Calculated properties

HSE12s predicts that Ti2Nb2WRu3 (P4/mmm) (remark: doubtful: it includes the strain energy of another functional's geometry) has an energy relative to the P4mm order with 17% unlike pairs of 94.34 meV/atom.